First-principles data

compound & system & method & remark & result \\
\hline
bare GaN(10-10) & ordered monolayer of the phosphonic acid C12H24F3O3P (R-PO(OH)2 → RPO3H* + H*, R = 12,12,12-trifluorododecyl, H* on a surface anion) & rev-vdW-DF2 & not checked against measurements; a small difference, which magnifies errors; at one density or more, protons moved, so the layer isn't quite the equation's product & reaction energy per additional molecule as coverage goes from 2.43 to 3.04 nm⁻² (negative if favourable) -6.4 eV; reaction energy per additional molecule as coverage goes from 3.04 to 4.06 nm⁻² (negative if favourable) -2.5 eV \\
bare RuO2(110) & ordered monolayer of the carboxylic acid C19H38O2 (R-COOH → RCOO* + H*, R = octadecyl, H* on a surface anion) & r2SCAN+rVV10 on rev-vdW-DF2 geometries & not checked against measurements; r2SCAN+rVV10's magnetism here may be an artefact; a small difference, which magnifies errors; at one density or more, not every molecule is bonded to the surface; at one density or more, protons moved, so the layer isn't quite the equation's product; at one density or more, without spin, though the layer may be magnetic & reaction energy per additional molecule as coverage goes from 3.40 to 5.10 nm⁻² (negative if favourable) -2.1 eV \\
Si(111), with one OH on each top Si atom & ordered monolayer of the aminosilane C12H29NSi (O-H* + R-SiMe2(NMe2) → O-SiMe2R* + HNMe2, R = octyl) & rev-vdW-DF2 & not checked against measurements; a small difference, which magnifies errors & reaction energy per additional molecule as coverage goes from 2.23 to 2.61 nm⁻² (negative if favourable) -1.3 eV \\
clean Ag(111) & ordered monolayer of the thiol C11H22S (R-SH → RS* + ½ H2, R = undec-10-enyl) & BEEF-vdW on rev-vdW-DF2 geometries & not checked against measurements; without the metal adatoms that real thiolates bind; a small difference, which magnifies errors & reaction energy per additional molecule as coverage goes from 3.97 to 4.63 nm⁻² (negative if favourable) -0.5 eV; reaction energy per additional molecule as coverage goes from 4.63 to 5.56 nm⁻² (negative if favourable) 0.3 eV \\